Simulation summary

At the r²SCAN+rVV10 level, a surface Si atom (bonded to 3 Si, and to Si of the adsorbate; 1.5 Å below the adsorbate-free surface's top heavy atom) beside reacted SiCl2 (turned into Cl2HOSi (with OH from the slab, on Si)) on silicon (100) surface (2×1) whose dimers each carry one hydrogen atom and one OH group, with all the groups on the same side of the row (coverage 0.85 per nm²) (remark: the surface is metastable, as it has a lower form; other products may be lower) shows a smallest bond length d(Si–Si) of 2.36 Å, a maximum bond distance r_max(Si–Si) of 2.41 Å and a Si–Si(adsorbate) bond length of 2.34 Å.